Simulation summary

With DFT-PBEsol, we obtain for a lithium-for-zinc substitution (8-fold site) in ordered Pd2ZnSn0.5Ge0.5 (P4/mmm) (1 in 8) a substitution energy E_sub of -0.63 eV.